Simulation summary

[PBE] InAl2Sb3 (P3m1, No. 156): theoretical density = 4.627 g/cm^3, ⟨d_NN⟩ = 2.714 Å, a = 4.486 Å, length of lattice vector c = 11.00 Å, average Sb-site bond length (4 nearest neighbors) = 2.749 Å
[r2SCAN] HfZr2CrN4 (C2/m, No. 12): theoretical density = 8.679 g/cm^3, ⟨d_NN⟩ = 2.186 Å, a = 10.57 Å, length of lattice vector b = 3.162 Å, length of lattice vector c = 5.445 Å, angle between the a and c axes of the conventional cell = 99.62 °
[PBEsol] CrMnAs2 (Pmc2_1, No. 26): theoretical density = 7.722 g/cm^3, ⟨d_NN⟩ = 2.357 Å, a = 3.252 Å, length of lattice vector b = 6.085 Å, length of lattice vector c = 5.580 Å, average Mn-site bond length (6 nearest neighbors) = 2.439 Å
[PBEsol] Li2AsBiO6 (R3, No. 146): theoretical density = 5.945 g/cm^3, ⟨d_NN⟩ = 1.926 Å, a = 5.188 Å, length of lattice vector c = 14.15 Å, average As-site bond length (6 nearest neighbors) = 1.869 Å
[PBE] SnC (P63mc): theoretical density = 6.634 g/cm^3, ⟨d_NN⟩ = 2.198 Å, a = 3.589 Å, length of lattice vector c = 23.46 Å, average Sn-site bond length (4 nearest neighbors) = 2.199 Å
[PBEsol] In2Ga2NAs3 (Pm, No. 6): theoretical density = 5.799 g/cm^3, ⟨d_NN⟩ = 2.291 Å, a = 6.529 Å, length of lattice vector b = 3.867 Å, length of lattice vector c = 6.895 Å, angle between the a and c axes of the conventional cell = 91.09 °
[PBEsol] HgMgSe2 (P3m1, No. 156): theoretical density = 5.757 g/cm^3, ⟨d_NN⟩ = 2.602 Å, a = 4.292 Å, length of lattice vector c = 6.923 Å, average Mg-site bond length (4 nearest neighbors) = 2.585 Å
[PBE] SnSi3O8 (P-4, No. 81): theoretical density = 2.744 g/cm^3, ⟨d_NN⟩ = 1.659 Å, a = 5.056 Å, length of lattice vector c = 7.836 Å, average Sn-site bond length (4 nearest neighbors) = 1.939 Å